First-principles data

According to DFT-PBEsol, (V, N) co-doped rutile TiO₂ with 1 V replacing Ti and 1 N replacing O in 8 formula units (most stable configuration found, fully relaxed cell, monoclinic Cm, parent rutile axes with a ≤ b, monodomain, constant strain, T = 0 K) (remark: the same calculation in r2SCAN+rVV10 missed its lab check; the cell is polar, so this may be a frozen ferroelectric's response; undoped rutile TiO2 comes out much too soft) has a mean static relative permittivity of 164, an εs along a of 120, a static permittivity εb of 120 and a zero-frequency relative permittivity for E ∥ c of 252.

According to HISS, self-trapped holes (a peroxide at charge +2) in amorphous In-Ga-Zn oxide (In:Ga:Zn = 2:3:1) (on atoms within a few Å of an O site at the top of the valence band, originally bonded to Zn at 1.90 Å, Zn at 1.92 Å, In at 2.07 Å) (remark: a learned potential made the glass; not checked against measurements, and a related check on crystals missed; a single hole may be bound too weakly; one site in one model) has a correlation energy U including structural relaxation of -0.64 eV.

According to r2SCAN-D4//ωB97X-D3(BJ), the gas-phase dissociative electron attachment e⁻ + SeH(iPr) → Se(iPr)⁻ + H (remark: not checked against measurements) has a thermodynamic energy threshold E_thr at 0 K of 1.35 eV.

At the r2SCAN+rVV10 level, the reaction Si-N + H2O → Si-OH + H-N of one molecule with one Si-N bond in amorphous SiOCN with 11 at.% H (Si₄₀O₄₀N₁₈C₁₀H₁₄ model) (for a single 1.68 Å bond selected for its low transition-state energy, attacked Si coordinated by 3 O and 1 N, leaving N by 1 H and 2 Si at 118° and 125° to that bond) (remark: this method missed its lab check on reaction energies; the glass is a bond-switching model; the attacked bond doesn't fully break) shows a change in Gibbs free energy on reaction at 1 bar per gaseous species and 25 °C of -0.46 eV, a change in Gibbs free energy on reaction at 1 bar per gaseous species and 400 °C of 0.18 eV and a change in Gibbs free energy on reaction at 1 bar per gaseous species and 900 °C of 1.01 eV.

At the HSE06 on r2SCAN+rVV10 geometries level, antipolar Pbca-HfO₂ with 12.5% of the host cations replaced by tin (no applied stress, one SQS realization with cell contents Hf₂₈Sn₄O₆₄) (remark: not checked against measurements) shows a HOMO offset relative to the polar orthorhombic Pca2_1 phase, with levels aligned at the anions of -0.12 eV and a conduction band minimum relative to that of the polar Pca21 phase (aligned at the anions) of -0.02 eV.

At the DFT-r2SCAN level, fcc Ir symmetric tilt Σ5 (210)/[001] GB with F solute (minimum-energy interstitial configuration, one solute per 0.83 nm²) (remark: this method missed its lab check) shows a segregation energy relative to a substitutional site in bulk Ir (negative = favorable segregation) of -1.17 eV.

According to LC-ωPBE-D3(BJ)/SMD//B3LYP-D4 with no outer waters, the aqueous equilibrium [Cu(H2O)6]²⁺ + CH2N5⁻ ⇌ [Cu(CH2N5)(H2O)5]⁺ + H2O (ligand, in any protonation state: 5-aminotetrazolate) (remark: the same calculation in ωB97M-V/SMD missed its lab check; the method's mean absolute error on like measurements is 8.8 log units) has a log10 of the stability constant at 25 °C of 10.3.

According to HSE06-D3(BJ)//r2SCAN+rVV10 with a ωB97M-V cluster correction, the etch step (*O)3SiCl + HF(g) + H2O(g) → (*O)3SiF + HCl(g) + H2O(g) (HF replacing Cl, with H2O as the proton's relay) on α-cristobalite SiO₂(101) surface with 4.9 single silanols/nm² (in-plane cell area of 1.63 nm²) (remark: r2SCAN+rVV10 missed its lab check on barriers) has an activation barrier relative to the adsorbed reactants of 1.10 eV, an ETS (relative to separated reactants) of -0.07 eV and a ΔE_overall (maximum of later-state minus earlier-state energy, incl. desorption) of 1.10 eV.

At the PBEsol + Boltzmann transport with a constant relaxation time level, Sr2Rh (Fm-3m) (r2SCAN structure) (remark: the same calculation in r2SCAN missed its lab check on Hall coefficients for a constant mean free path; the lattice has imaginary phonons at 295 K in one or more functionals) shows an initial slope dρ_H/dB of the ordinary Hall resistivity at 295 K (negative if electron-like) of -2.74 ×10⁻¹⁰ m³/C.

At the DFT-r2SCAN level, an O atom (bonded to 2 Ga and 2 Zn; 3.00 Å from the defect) at an O vacancy holding one H (charge -1; as H on metal; the missing O was bonded to 2 Ga and 2 Zn; nearest metals Ga at 1.8 Å, Ga at 2.2 Å, Zn at 2.4 Å, Zn at 2.6 Å and Zn at 2.9 Å) in amorphous In-Ga-Zn oxide (In:Ga:Zn = 1:3:6) (remark: not checked against measurements; a learned potential made the glass; metals trap two of the electrons, and in HSE06 such forms are almost never as stable as charge +1; without the cell's charged background, about 0.2 eV higher per unit of positive charge; with the core hole its sign may differ) shows an initial-state O 1s core-level shift (CLS) from the mean O binding energy in the defect-free film of 0.96 eV and a change in the atom's initial-state O 1s binding energy on introducing the defect of -0.08 eV.

According to optB88-vdW//rev-vdW-DF2, the elementary step CH₂CC* + * → CHCC* + H* on θ-CuAl₂(001) with Al termination (remark: not checked against measurements; the surface itself rearranges) has a ΔE of reaction with adsorbates at infinite separation of 0.54 eV.

According to DFT-r2SCAN, Cr3Si-type Mo₃Al (remark: not checked against measurements) has a ballistic-limit conductance per cross-sectional area, current crossing the (001) plane of 0.563 ×10¹⁵ S/m², a ballistic-limit conductance per cross-sectional area, current crossing the (110) plane of 0.494 ×10¹⁵ S/m², a ballistic-limit conductance per cross-sectional area, current crossing the (111) plane of 0.504 ×10¹⁵ S/m² and an orientation-averaged ballistic conductance per unit area of 0.521 ×10¹⁵ S/m².